First-principles data

According to r²SCAN, Pd2PtCu2Au2 in C2/m has an interband contribution to ε_2 at 3 eV of 11 and an interband contribution to ε_2 at 5 eV of 5.3. According to r2SCAN+rVV10, monoclinic C3H7Br2NO2Pb in P2_1/c has a calculated spin-orbit-corrected direct band-gap energy of 2.24 eV. According to r²SCAN, orthorhombic Ni1 Pt5 in Cmmm has an absolute local spin moment on Ni including SOC of 1.16 Bohr magnetons. At the r²SCAN level, tetragonal Au3 Zr4 in I4/mmm shows a CIELAB lightness L* of 78, a CIELAB red-green coordinate a* of 1, a color parameter b* of -3 and a colour coordinate C* (CIELAB) of 4.